First-principles data

ZnHfMg (space group P4/nmm) by BEEF-vdW (remark: without LO-TO splitting) -> highest zone-center phonon 259 cm⁻¹
CuPt₄ (space group R3̄m) by PBEsol (remark: without LO-TO splitting) -> highest zone-center phonon 245 cm⁻¹
AgAuSc (space group P4/nmm) by PBEsol (remark: without LO-TO splitting) -> highest zone-center phonon 233 cm⁻¹
CuPt₂Y (space group I4/mmm) by MACE-MPA-0 (machine-learned potential) (remark: without LO-TO splitting) -> highest zone-center phonon 192 cm⁻¹
Ca3Ir4Sn4 (space group I-43m) by SevenNet-l3i5 (machine-learned potential) (remark: without LO-TO splitting) -> highest zone-center phonon 243 cm⁻¹
GaNi₈Pt₂ (space group C2/m) by MACE-MPA-0 (machine-learned potential) (remark: without LO-TO splitting) -> highest zone-center phonon 235 cm⁻¹
RaSrCdSb2 (space group Cmc21) by PET-MAD-S 1.6 (machine-learned potential) (remark: without LO-TO splitting) -> highest zone-center phonon 155 cm⁻¹
Ga₂Sr₅ (space group C2/c) by PET-OMAD-S (machine-learned potential) (remark: without LO-TO splitting) -> highest zone-center phonon 130 cm⁻¹
Al₂GaIn₂Sb₅ (space group I4̄m2) by PET-OMAD-S+D3(BJ) (machine-learned potential) (remark: without LO-TO splitting) -> highest zone-center phonon 327 cm⁻¹
Al₃RhLa₃Ge₂ (space group P6̄2m) by PBEsol (remark: without LO-TO splitting) -> highest zone-center phonon 311 cm⁻¹
SnPtMg₂ (space group P4/mmm) by LDA (remark: without LO-TO splitting) -> highest zone-center phonon 283 cm⁻¹
YB₂C (space group Pbam) by PBEsol (remark: without LO-TO splitting) -> highest zone-center phonon 1093 cm⁻¹
Ni₉W₄ (space group R3̄m) by MEAM (force field) (remark: doubtful: it relaxed to a cell whose proportions differ from the given one's by over 8%; without LO-TO splitting) -> highest zone-center phonon 1611 cm⁻¹
V₂Se₃ (space group Cm) by MACE-MPA-0 (machine-learned potential) (remark: without LO-TO splitting) -> highest zone-center phonon 235 cm⁻¹
VTi₃CN₃ (space group R3m) by PBEsol (remark: without LO-TO splitting) -> highest zone-center phonon 689 cm⁻¹
ZnNiIrSr (space group R3m) by SevenNet-0 (machine-learned potential) (remark: without LO-TO splitting) -> highest zone-center phonon 227 cm⁻¹